First-principles data

1. SrCa$_{5}$Zn$_{6}$ in #65: PBEsol incompressibility 36 GPa
2. W$_{4}$Mo$_{2}$C$_{3}$ in #8: PBEsol incompressibility 345 GPa
3. La$_{3}$Ga$_{6}$SiGe$_{5}$ in #146: PET-OMat-S (machine-learned potential) incompressibility 60 GPa
4. CrCoPt$_{2}$ in #123: PBEsol (remark: doubtful) incompressibility 241 GPa